low-density amorphous InGaZnO<sub>4</sub> (5.53 g/cm³), O atom (bonded to 3 In and 1 Zn; 2.75 Å from the defect) at an O vacancy holding one H (charge -1; as H on metal; the missing O was bonded to 2 In and 1 Zn; nearest metals In at 2.0 Å, In at 2.1 Å, Zn at 2.7 Å, Zn at 3.5 Å and In at 3.6 Å) / LAK on r2SCAN geometries (remark: such values missed their lab check; a learned potential made the glass; it may ionize in a larger cell; metals trap two of the electrons, and in HSE06 such forms are almost never as stable as charge +1) / ¹⁷O quadrupolar coupling constant C_Q -2.10 MHz